First-principles data

bare W(110) versus methylated amorphous SiO2 (a model of SiOCH), with 2.8 Si-CH3 and 1.4 OH per nm², initial uptake of bis(ethylcyclopentadienyl)ruthenium after the inhibitor butanal (100 Pa; a layer with a one-molecule gap in each cell wherever it stays), at 10 Pa precursor; transition-state theory on optB88-vdW//r²SCAN+rVV10 (no better than guessing on published processes) (remark: r2SCAN+rVV10 missed its lab check on sticking probabilities; first steps on ideal surfaces, not a film's selectivity; one patch of a glass that a learned potential made; the limits are for a further step that takes 1 s or no time; the slab may have a lower form; this approach missed its lab check on selectivity; uptake on SiOCH may be too high; uptake on W(110) may be too high); lower bound on the uptake rate on W(110) relative to that on SiOCH at 150 °C, as log10: 14.0; upper bound on log10 of the uptake-rate ratio, W(110) to SiOCH, at 150 °C: 17.7